We ran HSE06 on La on Zr's site next to Si on Hf's site in HfZrO4 (Pc) (polar orthorhombic phase, Hf and Zr in alternate (001) planes, charge 0, spin 1/2, about C1 symmetry, nucleus: Zr with 7 O at 2.03 to 2.41 Å, 2.05 Å from the atom with the most spin) (remark: a lower, rearranged state exists; the isotropic part is numerically unsure by about 3 MHz; the isotropic part lacks core polarization) and found that its ⁹¹Zr principal hyperfine coupling constant of smallest magnitude is 7.43 MHz, its A(⁹¹Zr) principal value (middle in magnitude) is 8.89 MHz and its ⁹¹Zr hyperfine interaction tensor eigenvalue of greatest magnitude is 9.65 MHz.